Within DFT-r2SCAN, rhombohedral BiCoSe<sub>2</sub> (R-3m, #166) is found to have an interband imaginary permittivity ε″ at 0.5 eV of 4.8, an interband imaginary permittivity ε″ at 0.75 eV of 12, an interband imaginary permittivity ε″ at 1 eV of 18, an interband imaginary permittivity ε″ at 1.25 eV of 21, an interband imaginary permittivity ε″ at 1.5 eV of 25 and an interband imaginary permittivity ε″ at 2 eV of 18.